crystal, space group, case, method, remark, result
GaP, -, "gallium-site manganese, charge 0, spin 2, about C3v symmetry, nucleus: P with 4 Ga at 2.35 to 2.36 Å, 5.95 Å from the atom with the most spin, mean of 6 alike", r²SCAN on HSE06 geometries, the isotropic part lacks core polarization, isotropic ³¹P hyperfine coupling a 6.19 MHz; axial ³¹P hyperfine coupling b (A∥ = a + 2b) 0.70 MHz
3C-SiC, F-43m, "P on Si's site next to a vacancy of Si, 3C polytype, charge -1, spin 1, about Cs symmetry, nucleus: Si with 4 C at 1.83 to 1.91 Å, 1.83 Å from the atom with the most spin, mean of 2 alike", HSE06, -, net spin on the atom (in its Voronoi cell) 0.009 electrons; net s spin on the atom (in its PAW sphere) -0.003 electrons; net p spin on the atom (in its PAW sphere) -0.005 electrons; net d spin on the atom (in its PAW sphere) 0.009 electrons
α-Al2O3, -, "germanium–oxygen defect pair (Ge_{Al}–O_{i}), in its lowest form at each charge", r2SCAN, not checked against measurements, "relaxation volume (charge -3, Fermi level at the valence band top) 25.0 Å³; relaxation volume (charge -3, Fermi level at the conduction band bottom) 1.1 Å³; slope of the formation energy with tensile biaxial strain in the (001) plane (charge -3, Fermi level at the valence band top) -950 meV/%; slope of the formation energy with tensile strain under uniaxial stress along [100] (charge -3, Fermi level at the valence band top, minimum over orientations) -367 meV/%; slope of the formation energy with tensile strain under uniaxial stress along [100] (charge -3, Fermi level at the valence band top, maximum over orientations) -308 meV/%"
fluorinated monoclinic HfO2(001) surface with 7.6 bridging F atoms per nm², -, "C atom (bonded to 2 O) of intact adsorbed CO2, coverage 0.95 per nm²", PBEsol ΔSCF on r²SCAN+rVV10 geometries, "its lab check passed, but had no case like this; one of several forms of this termination; the surface is metastable, as it has a lower form; less sure, as electrons probably drifted into a level that the hole pulls down", "core-level C 1s binding energy (from the vacuum level of the adsorbate-free surface, calibrated to one measured line) 296.82 eV"